Simulation summary

Within r²SCAN, Ba(BF₄)F (Pmn2₁, no. 31) is found to have a CBM effective mass of 0.61 m0. LaZn₂Al₂ (I4/mmm, no. 139) was studied in r²SCAN, where its interband part of Im ε(ω) at a photon energy of 0.5 eV equals 16, its interband part of Im ε(ω) at a photon energy of 0.75 eV equals 18, its interband part of Im ε(ω) at a photon energy of 1 eV equals 23, its interband part of Im ε(ω) at a photon energy of 1.25 eV equals 30, its interband part of Im ε(ω) at a photon energy of 1.5 eV equals 26 and its interband part of Im ε(ω) at a photon energy of 2 eV equals 27. B2 YZn (Pm-3m) was studied in r²SCAN, where its N_4d(EF) of Y in states/(eV·Y atom) equals 1.47 and its N_3d(EF) of Zn in states/(eV·Zn atom) equals 0.023. Y₃Cu₄P₄O₂ (I4/mmm, no. 139) was studied in r²SCAN, where its real permittivity ε′ at 633 nm equals 12 and its imaginary part of the dielectric function at 633 nm equals 8.0. LiReO3 (R3c) was studied in r²SCAN, where its lithium electric field gradient (Vzz) equals 0.11 ×10²¹ V/m², its EFG asymmetry parameter η at the Li site equals 0.08, its unsigned quadrupole coupling constant (QCC) of Li equals 0.110 MHz, its highest-frequency Li NQR line equals 0.055 MHz, its rhenium electric field gradient (Vzz) equals -6.21 ×10²¹ V/m² and its EFG asymmetry parameter η at the Re site equals 0.74. Within r2SCAN shifted to the HSE06 gap + SOC, Ra2BiNbO6 (R-3) is found to have a direct absorption onset at α = 1 μm⁻¹ of 2.93 eV, a calculated absorption onset relative to the band gap of 0.01 eV, a direct absorption onset at α = 10 μm⁻¹ of 3.52 eV, an α_direct at λ = 589 nm of 0.00 per μm and an ideal solar cell efficiency for a 0.5 μm thick absorber with direct absorption only of 5.2 %. Within r²SCAN, TiPdB (Cmcm) is found to have a titanium electric field gradient (Vzz) of 1.27 ×10²¹ V/m², an EFG asymmetry parameter η at the Ti site of 0.15, an unsigned quadrupole coupling constant (QCC) of Ti of 7.60 MHz, a highest-frequency Ti NQR line of 1.63 MHz, a palladium electric field gradient (Vzz) of -9.59 ×10²¹ V/m² and an EFG asymmetry parameter η at the Pd site of 0.08. Within r2SCAN+U+rVV10, Mg₂CrI₆ (C2/m, no. 12) is found to have a magnitude of ms(Cr) with SOC of 3.76 Bohr magnetons.